When Cu₂SiS₃ in #36 is calculated with r2SCAN, the net magnetic moment μ is 0.00 μB/atom.

We ran r2SCAN on LaPt₅Ge in #166 and found that its net magnetic moment μ is 0.00 μB/atom.

When α-KNO3 in Pnma is calculated with PBE, the net magnetic moment μ is 0.00 μB/atom.

When ordered Y₂SiBr₀.₅Cl₁.₅ in #156 is calculated with HSEsol, the net magnetic moment μ is 0.00 μB/atom.

We ran PBE on LiHfIrGe in #216 and found that its net magnetic moment μ is 0.00 μB/atom.

We ran r2SCAN on CaRh₂B in #180 and found that its net magnetic moment μ is 0.00 μB/atom.

When InTaO4 in Cmcm is calculated with PBE, the net magnetic moment μ is 0.00 μB/atom.

We ran r2SCAN on V₂CoB₂H in #127 and found that its net magnetic moment μ is 0.28 μB/atom.

When Ca₃Ir₄Sn₄ in #217 is calculated with r2SCAN, the net magnetic moment μ is 0.00 μB/atom.

We ran r2SCAN on SrCo2Al9 in P6/mmm and found that its net magnetic moment μ is 0.00 μB/atom.

We ran r2SCAN on FeAg7O2 in R-3m and found that its net magnetic moment μ is 0.00 μB/atom.

We ran PBEsol on BaCoSiO₄ in #9 and found that its net magnetic moment μ is 0.00 μB/atom.